HSE run on orthorhombic GaInTeS [Ima2, no. 46] (remark: doubtful: it includes the strain energy of another functional's geometry) finished: InGaTe2–InGaS2 mixing energy (I4/mcm endmembers as reference) = 20.31 meV atom⁻¹
HSE run on orthorhombic Ga2In2TeS3 [Fmm2, no. 42] (remark: doubtful: it includes the strain energy of another functional's geometry) finished: InGaTe2–InGaS2 mixing energy (I4/mcm endmembers as reference) = 20.68 meV atom⁻¹